monoclinic ZrO2 [P21/c], Rh on Zr's site, charge 0, spin 1/2, about C1 symmetry, nucleus: Zr with 7 O at 2.06 to 2.28 Å, 3.41 Å from the atom with the most spin by DD-PBE0 on HSE06 geometries (remark: hardly checked against measurements for such a metal; the isotropic part lacks core polarization) → ⁹¹Zr anisotropic hyperfine coupling constant b (A∥ = a + 2b) -0.86 MHz